DFT results

We ran r2SCAN+rVV10 on Mn2HfSe6 (space group C2/m) and found that its hole mass (normal to the ab plane) is 0.48 m_e, its hole mass (along a) is 0.60 m_e and its hole mass (along b) is 0.67 m_e.